ωB97M-V/SMD//B3LYP-D4 with no outer waters predicts that [As(C4H3O6)(OH)3]⁻(aq) (octahedral, singlet, ligand bound by 2 alcohol O and 1 carboxyl O, protonated at carboxyl O; ligand, in any protonation state: L-tartrate) has a lowest Wiberg bond order from As to the ligand's alcohol O of 0.55, a highest Wiberg bond order from As to the ligand's alcohol O of 0.58, an As-O(carboxyl) bond order (Wiberg) of 0.42, a lowest As–hydroxide bond order (Wiberg) of 0.64 and a largest As–O(hydroxo) Wiberg bond index of 0.68.